Calculated properties

When MgTe₂Zn in P4̄m2 is calculated with r2SCAN+rVV10, the density is 4.66 g/cm³, the energy above competing phases is 21 meV/atom and the cohesive energy is 2.89 eV/atom. When GeLa₂Se₂Sr in I4mm is calculated with r2SCAN+rVV10, the density is 5.55 g/cm³, the energy above competing phases is 48 meV/atom, the cohesive energy is 5.19 eV/atom and the states at Fermi level is 0.20 per eV per atom. We ran r²SCAN on AcFr₂S₄Y in R3̄m and found that its density is 5.57 g/cm³. When FH₂Li₃ in Cmcm is calculated with r²SCAN, the density is 1.24 g/cm³, the energy above competing phases is 30 meV/atom and the cohesive energy is 3.05 eV/atom. We ran r²SCAN on As₄Cd₄Cs₃ in Pmm2 and found that its density is 5.22 g/cm³, its energy above competing phases is 65 meV/atom, its cohesive energy is 2.05 eV/atom and its states at Fermi level is 0.34 per eV per atom. We ran r²SCAN on Ni3BeB4 in Pmm2 and found that its density is 6.07 g/cm³, its energy above competing phases is 130 meV/atom, its cohesive energy is 5.43 eV/atom and its states at Fermi level is 0.27 per eV per atom. When Br₆CaCs₂Ge in R3̄ is calculated with r2SCAN+rVV10, the density is 4.07 g/cm³, the energy above competing phases is 27 meV/atom and the cohesive energy is 3.39 eV/atom. We ran PBEsol on CuGa₃Y in I4mm and found that its density is 6.97 g/cm³ and its states at Fermi level is 0.24 per eV per atom. We ran r2SCAN+rVV10 on MgPbPt in F4̄3m and found that its density is 10.75 g/cm³, its energy above competing phases is 95 meV/atom, its cohesive energy is 4.17 eV/atom and its states at Fermi level is 0.42 per eV per atom. When F₉Ge₃Rb₂Tl in P3c1 is calculated with r²SCAN, the density is 4.19 g/cm³, the energy above competing phases is 89 meV/atom and the cohesive energy is 3.99 eV/atom. We ran r2SCAN+rVV10 on MgCd(OH)4 in P-3m1 and found that its density is 3.86 g/cm³, its energy above competing phases is 34 meV/atom and its cohesive energy is 3.89 eV/atom. We ran r²SCAN on B₄CaRe in Cmmm and found that its density is 7.23 g/cm³, its cohesive energy is 6.17 eV/atom and its states at Fermi level is 0.115 per eV per atom. When CuHg₂ in P4/mmm is calculated with r2SCAN+rVV10, the density is 12.86 g/cm³, the energy above competing phases is 83 meV/atom, the cohesive energy is 1.79 eV/atom and the states at Fermi level is 0.34 per eV per atom. When Cs2AgPdI5 in Amm2 is calculated with r2SCAN+rVV10, the density is 5.05 g/cm³ and the cohesive energy is 2.76 eV/atom. We ran r²SCAN on H₂NaPd₂ in I4/mmm and found that its density is 7.22 g/cm³, its cohesive energy is 2.95 eV/atom and its states at Fermi level is 0.173 per eV per atom. We ran r²SCAN on Ba3Mg4Ga4 in I4/mmm and found that its density is 4.19 g/cm³, its cohesive energy is 2.59 eV/atom and its states at Fermi level is 0.55 per eV per atom. When CuHfTi in P4/nmm is calculated with r2SCAN+rVV10, the density is 9.64 g/cm³, the energy above competing phases is 11 meV/atom, the cohesive energy is 5.37 eV/atom and the states at Fermi level is 0.48 per eV per atom. We ran r²SCAN on As₂GeRu₃Y₃ in P6̄2m and found that its density is 8.02 g/cm³, its cohesive energy is 5.55 eV/atom and its states at Fermi level is 0.254 per eV per atom. We ran r²SCAN on GeRu₂Sr₂ in Immm and found that its density is 6.53 g/cm³, its energy above competing phases is 278 meV/atom, its cohesive energy is 4.12 eV/atom and its states at Fermi level is 0.48 per eV per atom. We ran r²SCAN on CdCuRa₂ in R3m and found that its density is 5.93 g/cm³, its energy above competing phases is 54 meV/atom, its cohesive energy is 2.06 eV/atom and its states at Fermi level is 0.74 per eV per atom. We ran r²SCAN on Bi₂GaO₈Re in Amm2 and found that its density is 6.89 g/cm³, its energy above competing phases is 70 meV/atom and its cohesive energy is 4.74 eV/atom. When CaCu2Al3 in P6/mmm is calculated with r²SCAN, the density is 4.06 g/cm³, the energy above competing phases is -9 meV/atom, the cohesive energy is 3.80 eV/atom and the states at Fermi level is 0.25 per eV per atom. When N₃Sr₃Tc in Cmcm is calculated with PBEsol, the density is 5.28 g/cm³ and the states at Fermi level is 0.36 per eV per atom. When NbHTe2 in R3m is calculated with r2SCAN+rVV10, the density is 7.04 g/cm³, the energy above competing phases is -145 meV/atom and the cohesive energy is 4.09 eV/atom.